{"formula": "PtNi5", "sg": "P-6m2, no. 187", "xc": "OFR2", "formation energy per atom [eV atom⁻¹]": 0.09}
{"formula": "Sc2Pt3Al", "sg": "R-3m, no. 166", "xc": "AM05", "formation energy per atom [eV atom⁻¹]": -1.12}